| compound | system | theory | remark | result |
|---|---|---|---|---|
| O vacancy with added N near the amorphous Al₂O₃/amorphous InGaZn₄O₇ interface | a-Al₂O₃ side of interface 1, d = 0.2 Å | TASK | one site in one model; one charge is only metastable; the glass itself may hold the carrier; includes a wider rearrangement of the stack; the same calculation in HSE06 missed its lab check | transition level above valence band of amorphous InGaZn4O7 (+3/+2) -0.13 eV |
| hydrogen interstitial close to the amorphous HfO₂/amorphous InGaZn₄O₇ interface | amorphous HfO₂ layer, 2.7 Å away from interface 1, bonded to 1 oxygen when the charge is +1, and to 1 gallium and 1 zinc when it is -1 | hybrid DFT (HSE06) | one site in one model; one charge is only metastable; this method missed its lab check | transition level above valence band of amorphous InGaZn4O7 (+1/0) 5.77 eV; transition level below conduction band of amorphous InGaZn4O7 (+1/0) -3.29 eV; transition level above valence band of amorphous HfO2 (+1/0) 5.55 eV; transition level below conduction band of amorphous HfO2 (+1/0) 0.01 eV |